{"formula": "Au8Ag3Ga2", "sg": "No. 65", "case": "neutral Ag vacancy (12-fold site), vs. pure elements, 26 atoms/cell", "xc": "DFT-HSE06", "remark": "doubtful: it includes the strain energy of another functional's geometry", "formation energy [eV]": 0.56}
{"formula": "Cs2Al2P2O9", "sg": "No. 2", "case": "neutral O vacancy (site 4 of 5), vs. pure elements, 45 atoms/cell", "xc": "DFT-r2SCAN", "formation energy [eV]": 4.44}
{"formula": "RbKSe5", "sg": "No. 8", "case": "neutral H at an interstitial site, vs. pure elements, 28 atoms/cell", "xc": "vdW-DF-cx", "remark": "doubtful: it includes the strain energy of another functional's geometry", "formation energy [eV]": 0.65}
{"formula": "AlB4N4As", "sg": "No. 119", "case": "neutral antisite Al on the As sublattice, vs. pure elements, 50 atoms/cell", "xc": "DFT-PBEsol", "formation energy [eV]": 0.28}
{"formula": "rock-salt LaS", "case": "neutral H at an interstitial site, 32-atom simulation cell, S-rich chemical potentials", "xc": "r²SCAN+SOC", "remark": "doubtful: it includes the strain energy of another functional's geometry", "formation energy [eV]": -0.10}
{"formula": "Li3SbNi2O6", "sg": "No. 12", "case": "neutral Li self-interstitial, vs. pure elements, 36 atoms/cell", "xc": "r²SCAN+rVV10", "remark": "doubtful: it includes the strain energy of another functional's geometry", "formation energy [eV]": 0.91}
{"formula": "Ga7P2As5", "sg": "Cm", "case": "neutral As vacancy (site 5 of 5), 28-atom cell, from the pure elements", "xc": "DFT (LDA)", "remark": "doubtful: it includes the strain energy of another functional's geometry", "formation energy [eV]": 3.44}
{"formula": "VCr2Mn3", "sg": "P4/mmm", "case": "neutral Mn vacancy (next to 4 Cr and 4 V), 24-atom cell, from the pure elements", "xc": "PET-OMat-S (machine-learned potential)", "formation energy [eV]": 2.01}
{"formula": "Sc2In2S", "sg": "No. 166", "case": "neutral antisite In on the Sc sublattice, vs. pure elements, 35 atoms/cell", "xc": "SevenNet-0 (machine-learned potential)", "formation energy [eV]": 1.38}
{"formula": "BaCaIr2N2", "sg": "No. 115", "case": "neutral N self-interstitial, vs. pure elements, 24 atoms/cell", "xc": "DFT-r2SCAN", "formation energy [eV]": 1.30}
{"formula": "PbCdSTe", "sg": "No. 25", "case": "neutral S vacancy (next to 2 Cd and 4 Pb), vs. pure elements, 32 atoms/cell", "xc": "DFT (LDA)", "remark": "doubtful: it includes the strain energy of another functional's geometry", "formation energy [eV]": 1.67}
{"formula": "NbW3S7Te", "sg": "No. 156", "case": "neutral S vacancy (site 1 of 7), vs. pure elements, 36 atoms/cell", "xc": "BEEF-vdW", "remark": "doubtful: it includes the strain energy of another functional's geometry", "formation energy [eV]": 3.27}